{"formula": "MnTeCl6", "sg": "Pnn2", "xc": "r2SCAN+rVV10", "net magnetic moment μ [Bohr magnetons per atom]": 0.00}
{"formula": "K2O", "sg": "Fddd", "xc": "DFT-r2SCAN", "ρ [g/cm3]": 2.43, "decomposition energy ΔEd (compound minus competing phases) [meV per atom]": 181, "cohesive energy Ec [eV/atom]": 2.50, "expt.": "K2O (Fm-3m): density = 2.3 g/cm³ (298 K), cohesive energy = 789 kJ/mol, or 2.7258 eV per atom (atomization enthalpy from thermochemical formation enthalpies)"}
{"formula": "Sc2Fe2CoO7", "sg": "P6_3mc", "xc": "r2SCAN+U", "largest site-resolved magnetic moment [Bohr magnetons]": 3.81, "saturation magnetic polarisation Js [T]": 0.00, "FM stabilisation energy against the most favourable competing order [meV per magnetic atom]": -163}
{"formula": "Nb6FeO4", "sg": "P4/mmm", "xc": "DFT-PBEsol", "largest site-resolved magnetic moment [Bohr magnetons]": 2.29, "saturation magnetic polarisation Js [T]": 0.00, "spin polarization ratio at the Fermi energy (absolute value) [%]": 0.00, "FM stabilisation energy against the most favourable competing order [meV per magnetic atom]": -91}
{"formula": "CrOsO4", "sg": "P2/c", "xc": "r2SCAN+U", "formation enthalpy [eV/atom]": -1.69}
{"formula": "Ni2CoV3Si3", "sg": "Pnma", "xc": "DFT-r2SCAN", "atomic volume [Å³ per atom]": 12.1}
{"formula": "Hf2Nb2Mn6GaAl", "sg": "R3m", "case": "(01-18) surface", "xc": "DFT-r2SCAN", "surface formation energy [J m-2]": 2.18}
{"formula": "Y11Sb5O28", "sg": "Pm", "xc": "DFT-r2SCAN", "G [GPa]": 88, "elastic modulus [GPa]": 223}
{"formula": "CuNi2Si2", "sg": "P2_1/m", "xc": "DFT-r2SCAN", "ρ [g/cm3]": 6.79, "decomposition energy ΔEd (compound minus competing phases) [meV per atom]": 72, "cohesive energy Ec [eV/atom]": 4.82, "DOS at the Fermi level [per eV per atom]": 0.29}
{"formula": "Li4Si3B4F28", "sg": "I-43m", "xc": "G0W0 with the Bethe-Salpeter equation (from r2SCAN)", "calculated G0W0+BSE optical gap [eV]": 11.18, "lowest direct exciton energy (G0W0+BSE) [eV]": 11.21, "calculated electron–hole binding energy counted in the optical gap E_opt [eV]": 2.12}
{"formula": "Ni6GeSb", "sg": "Fm-3m", "xc": "derived from ABINIT (r2SCAN) and from the RPA on formation and cohesion (on r2SCAN's orbitals)", "absolute difference between the RPA and DFT formation energies [eV/atom]": 0.01}
{"formula": "NiN2O2F4", "sg": "P2_1/c", "xc": "r2SCAN+rVV10", "ρ [g/cm3]": 3.17, "decomposition energy ΔEd (compound minus competing phases) [meV per atom]": 22, "cohesive energy Ec [eV/atom]": 3.74}